Calculated properties

* sodium oxide (Fm-3m): r²SCAN hole self-trapping energy 0.52 eV, depth of the hole polaron level 1.21 eV